Simulation summary

Q: What does transition-state theory on optB88-vdW//r2SCAN+rVV10 give for the reaction [C7H5O2]* + MoO2Cl2 → Cl* + [C7H5O2]MoO2Cl at a full inhibitor layer of benzoic acid (bound by PhCOOH + NH2* → C7H5O2* + NH3; 4.3 per nm²) on amorphous Si3N4 film surface with NH2 and NH site densities of 4.3 and 4.3 nm⁻², respectively (supercell area 1.16 nm², p_gas = 10 Pa) (remark: not checked against measurements; a higher saddle may lie on the way; its edge-sharing tetrahedra may be unusually reactive; one patch of a glass that a learned potential made; the slab has a lower form; with estimated vibrations)?
A: The log10 of the site-normalized net reaction rate in s⁻¹ at 250 °C, with competing channels neglected is -22.9, the log10 of the site-normalized net reaction rate in s⁻¹ at 400 °C, with competing channels neglected is -17.8 and the log10 of the site-normalized net reaction rate in s⁻¹ at 550 °C, with competing channels neglected is -14.6.

Task: estimate the transition-state theory on HSE06-D3(BJ)//r2SCAN+rVV10 result for the reaction O-H* + Ru(cymene)(chd) → O-Ru(chd)(cymene·H)* (Ru(cymene)(chd) = (1,3-cyclohexadiene)(p-cymene)ruthenium) at a full inhibitor layer of (dimethylamino)trimethylsilane (bound by SiMe3(NMe2) + H* → SiC3H9* + C2H7N; 2.8 per nm²), less one molecule per cell, on a-SiO2 with an OH site density of 4.1 sites/nm² (supercell area 1.45 nm², p_gas = 10 Pa) (remark: not checked against measurements; one patch of a glass that a learned potential made; the product can fall back, so it assumes a further step that takes 1 s; the slab has a lower form; with estimated vibrations).
Answer: log10 of the site-normalized net reaction rate in s⁻¹ at 150 °C, with competing channels neglected -24.8, log10 of the site-normalized net reaction rate in s⁻¹ at 250 °C, with competing channels neglected -23.2 and log10 of the site-normalized net reaction rate in s⁻¹ at 350 °C, with competing channels neglected -22.1

Task: estimate the transition-state theory on optB88-vdW//r2SCAN+rVV10 result for the reaction HfCp(OMe)3 → C8H13HfO3* + H* (by C-H scission; HfCp(OMe)3 = (cyclopentadienyl)trimethoxohafnium) at a full inhibitor layer of acetic acid (bound by AcOH → C2H3O2* + ½ H2; 7.4 per nm²) on pristine W(110) (supercell area 1.48 nm², p_gas = 10 Pa) (remark: not checked against measurements; assumes that the H is carried off; the inhibitors move aside, over an unknown barrier; with estimated vibrations).
Answer: log10 of the site-normalized net reaction rate in s⁻¹ at 150 °C, with competing channels neglected -32.2, log10 of the site-normalized net reaction rate in s⁻¹ at 250 °C, with competing channels neglected -27.5 and log10 of the site-normalized net reaction rate in s⁻¹ at 350 °C, with competing channels neglected -24.3

Q: What does transition-state theory on rev-vdW-DF2//r2SCAN+rVV10 give for the reaction AcOH → OAc* + H* (by O-H scission; AcOH = acetic acid) on pristine Pt(111) (supercell area 1.07 nm², p_gas = 10 Pa) (remark: this method missed its lab check on sticking probabilities; assumes that the H is carried off; its electronic state is in doubt)?
A: The log10 of the site-normalized net reaction rate in s⁻¹ at 150 °C, with competing channels neglected is 1.7, the log10 of the site-normalized net reaction rate in s⁻¹ at 250 °C, with competing channels neglected is 1.4, the log10 of the site-normalized net reaction rate in s⁻¹ at 350 °C, with competing channels neglected is 1.2 and the log10 of the site-normalized net reaction rate in s⁻¹ at 450 °C, with competing channels neglected is 1.1.